## amorphous InGaZnO4 (cooled at 270 K/ps), Ga atom (bonded to 4 O at 1.83 to 1.91 Å) (the lower in coupling of 2 such), defect-free, quenched sample 7
r²SCAN results
remark: such values missed their lab check; a learned potential made the glass
quadrupole coupling C_Q of ⁷¹Ga: 18.3 MHz
field-gradient asymmetry η: 0.59